First-principles data

At the WC level, trigonal vanadium tantalum phosphide (VTaP$_2$) (P-3m1, #164) (fixed VWP$_2$ cell) (remark: doubtful) shows an average Fermi velocity of 2.831 10⁵ m/s.
At the rVV10 level, 1T-niobium(IV) telluride shows a softest optical mode frequency at q = 0 (negative if unstable) of 103.2 cm⁻¹.
At the DFT (PBEsol) level, monoclinic Ag-Al compound Ag$_2$Al (Cm, #8) shows a softest optical mode frequency at q = 0 (negative if unstable) of 71.47 cm⁻¹.
According to HSE06 hybrid DFT, tetragonal Sc-Rh-Zn compound Sc$_3$RhZn$_2$ (P4/mmm, #123) has a volume per atom of 18.0 Å³ per atom.